Computed values

With RPBE//rev-vdW-DF2, we obtain for Rh(chd) adsorbed on Rh(211) (chd: 1,3-cyclohexadiene) (remark: the same calculation in rev-vdW-DF2 missed its lab check) a formation energy (against Rh(s), CH4(g) and H2(g)) of 6.22 eV.
Calculations on the C(CHCH)CHCHCHCH ring adsorbed on Ru(101̄1) with RPBE//rev-vdW-DF2 (remark: the same calculation in rev-vdW-DF2 missed its lab check) yield a formation energy (against CH4(g) and H2(g)) of 7.69 eV.
Calculations on Mo(cyclo[CCHCHCHCHCH]) adsorbed on Mo(321) precovered with 7.2 C per nm² (simulation cell of 1.11 nm² in the surface plane) with rev-vdW-DF2 (remark: this method missed its lab check on clean surfaces; the surface itself rearranges; the layer rearranges into a higher form than its reference, and a lower one may exist) yield a formation energy (against Mo(s), CH4(g) and H2(g)) of 4.31 eV and a change in adsorption energy from the clean surface (positive if weaker) of -0.37 eV.
With r2SCAN+rVV10//rev-vdW-DF2, we obtain for CNH on tetragonal MoSi₂(112) with Si termination (remark: the same calculation in rev-vdW-DF2 missed its lab check) a formation energy (against CH4(g), NH3(g) and H2(g)) of 2.14 eV.